We ran GGA-PBEsol on IrRhNi2Al4 in P4/mmm (remark: without LO-TO splitting) and found that its top zone-centre optical mode is 421 cm^-1.
When Cs2TaBr2I4 in C2/m is calculated with GGA-PBEsol (remark: without LO-TO splitting), the top zone-centre optical mode is 206 cm^-1.
When Sr2MnTeO6 in I4/m is calculated with SevenNet-0 (machine-learned potential) (remark: not the ground state; without LO-TO splitting), the top zone-centre optical mode is 644 cm^-1.
When In2PAs in P4/mmm is calculated with PET-OMAD-S (machine-learned potential) (remark: without LO-TO splitting), the top zone-centre optical mode is 214 cm^-1.
We ran MEAM (force field) on intermetallic FePd8 in I4/mmm (remark: without LO-TO splitting) and found that its top zone-centre optical mode is 191 cm^-1.
We ran PET-MAD-S 1.6 (machine-learned potential) on Cd2SnGeP4 in I-4 (remark: without LO-TO splitting) and found that its top zone-centre optical mode is 355 cm^-1.
When intermetallic TiTaMnIr in F-43m is calculated with GGA-PBEsol (remark: without LO-TO splitting), the top zone-centre optical mode is 243 cm^-1.
When ZrPtCuAl in F-43m is calculated with EAM (force field) (remark: without LO-TO splitting), the top zone-centre optical mode is 217 cm^-1.
We ran PET-MAD-S 1.6+D3(BJ) (machine-learned potential) on TaTe3 (tantalum telluride) in P21/m (remark: without LO-TO splitting) and found that its top zone-centre optical mode is 194 cm^-1.
We ran MACE-MPA-0 (machine-learned potential) on TeSO4 in Ima2 (remark: without LO-TO splitting) and found that its top zone-centre optical mode is 879 cm^-1.
When intermetallic MoRu4Co in P-6m2 is calculated with PET-OMat-S (machine-learned potential) (remark: without LO-TO splitting), the top zone-centre optical mode is 253 cm^-1.
We ran MACE-MPA-0 (machine-learned potential) on CrTiHfN3 (chromium titanium hafnium nitride) in P3m1 (remark: not the ground state; without LO-TO splitting) and found that its top zone-centre optical mode is 481 cm^-1.
When HgZn2S2Se in R3m is calculated with MACE-MPA-0 (machine-learned potential) (remark: without LO-TO splitting), the top zone-centre optical mode is 293 cm^-1.
When intermetallic Zr2Co2Al in Immm is calculated with SevenNet-l3i5 (machine-learned potential) (remark: without LO-TO splitting), the top zone-centre optical mode is 309 cm^-1.
When intermetallic Mg7Zn2Al2 in C2/m is calculated with MACE-MPA-0 (machine-learned potential) (remark: without LO-TO splitting), the top zone-centre optical mode is 278 cm^-1.
We ran SevenNet-0 (machine-learned potential) on NbWPd2Si2 (niobium tungsten palladium silicide) in P21/m (remark: without LO-TO splitting) and found that its top zone-centre optical mode is 340 cm^-1.